[hybrid DFT (HSE06)] rhombohedral ordered HgS0.2Se0.8 (space group R3m): heat of formation = -0.30 eV per atom
[PET-OMat-S (machine-learned potential)] orthorhombic AlB3P2Sb2 (space group Cmm2): heat of formation = 0.20 eV per atom
[PET-OMat-S (machine-learned potential)] In4GaN5 (space group I-4): heat of formation = -0.06 eV per atom
[DFT (r2SCAN)] Na2TlPS4 (space group I-42m): heat of formation = -0.88 eV per atom
[DFT (r2SCAN)] Ag2InSn (space group Amm2): heat of formation = 0.05 eV per atom
[hybrid DFT (HSE06)] Hg3Zn2STe4 (space group Cm): heat of formation = -0.41 eV per atom
[DFT (PBEsol)] CGe3 (space group P-4m2): heat of formation = 0.53 eV per atom
[SCAN] tetragonal CaMg2Pt2 (space group I4/mmm): heat of formation = -0.96 eV per atom
[r²SCAN+SOC] orthorhombic Ta2Mo3 (space group Fmmm): heat of formation = -0.07 eV per atom
[rVV10] trigonal ordered HfSeTe0.25S0.75 (space group P3m1): heat of formation = -1.36 eV per atom
[MACE-MPA-0 (machine-learned potential)] Pt3Se2 (space group R32): heat of formation = -0.06 eV per atom
[optB88-vdW] orthorhombic ordered RbAuSe1.5S0.5 (space group Amm2) (remark: doubtful: it includes the strain energy of another functional's geometry): heat of formation = -0.65 eV per atom
[DFT (PBEsol)] hexagonal HfSiC2 (space group P6_3mc): heat of formation = -0.06 eV per atom
[DFT (LDA)] SrCaGe (space group F-43m): heat of formation = -0.58 eV per atom
[SevenNet-l3i5 (machine-learned potential)] monoclinic K2Li2ThS4 (space group C2/m): heat of formation = -1.59 eV per atom
[N12] TiSiC2 (space group P3m1): heat of formation = -0.04 eV per atom
[DFT (LDA)] MgIn2SeS3 (space group P1): heat of formation = -0.87 eV per atom
[PET-MAD-S 1.6+D3(BJ) (machine-learned potential)] Mg3PI3 (space group Pm): heat of formation = -1.16 eV per atom
[DFT (LDA)] rhombohedral ordered ScSb0.5As0.5 (space group R-3m): heat of formation = -1.23 eV per atom
[SCAN] rhombohedral Ta3Mo4 (space group R-3m) (remark: doubtful: it includes the strain energy of another functional's geometry): heat of formation = -0.20 eV per atom
[optPBE-vdW] tetragonal Zr2ZnSi (space group P4/mmm): heat of formation = -0.35 eV per atom
[DFT (r2SCAN)] monoclinic indium pyrosilicate (space group P2_1/c): heat of formation = -2.51 eV per atom
[DFT (PBEsol)] tetragonal LaNiGe (space group I4_1md): heat of formation = -0.74 eV per atom
[DFT (PBEsol)] orthorhombic BaAg2GaSn (space group Imm2): heat of formation = -0.38 eV per atom
[DFT (PBEsol)] KInS (space group Cmcm): heat of formation = -0.79 eV per atom
[SevenNet-0 (machine-learned potential)] tetragonal Sc3Zn2Sn (space group P4/mmm): heat of formation = -0.49 eV per atom
[DFT (PBEsol)] monoclinic Ga3AlN3As (space group Pm): heat of formation = -0.44 eV per atom
[DFT (LDA)] monoclinic Li3BiSe3S (space group Cm): heat of formation = -0.70 eV per atom
[DFT (PBEsol)] Sc4CNO2 (space group I4/mmm): heat of formation = -2.35 eV per atom
[TPSS] trigonal K2AgIrH6 (space group P-3m1): heat of formation = -0.22 eV per atom
[PET-OMAD-S (machine-learned potential)] tetragonal NbSi4C5 (space group I-4m2): heat of formation = -0.08 eV per atom
[mBEEF] tetragonal Zr8Fe3Ni (space group P422): heat of formation = -0.15 eV per atom